Computed values

Q³ α-cristobalite SiO₂(101) surface (4.9 SiOH nm⁻²), band of the Hf-Cl stretch of Cl bonded to Hf (mixed with the torsion of OH bonded to Si; one mode per cell) at the reacting site after the step O-HfCl3* + O → O-HfOCl2* + Cl (earlier: HfCl4 binds at O-H and loses Cl as HCl), lateral cell size 1.6 nm²; rev-vdW-DF2 (remark: the product may have lower forms); d_avg of the bonds involved in the stretching mode: 2.378 Å